Computed values

| Formula | Symmetry | Case | Functional | Result |
|---|---|---|---|---|
| Fe3Pd5 | Cmmm, #65 | - | EAM (force field) | bulk modulus 188 GPa |
| La2Sc2Sb2P | I4/mmm | (100) surface, 4.8 Å film | HSE06 | density of states within about 0.2 eV of the Fermi level 0.896 states/eV per atom |